DFT results

[r2SCAN meta-GGA] EuRe2Os2B4 [P-4, no. 81]: heat of formation = -0.3 eV atom⁻¹
[r2SCAN+rVV10] BaBiTeS2 [Cmce, no. 64]: heat of formation = -1.2 eV atom⁻¹
[r2SCAN meta-GGA] Cs2PuF6 [P-3m1]: heat of formation = -3.6 eV atom⁻¹
[r2SCAN+U] MgMn3CrO8 [Cm]: heat of formation = -2.1 eV atom⁻¹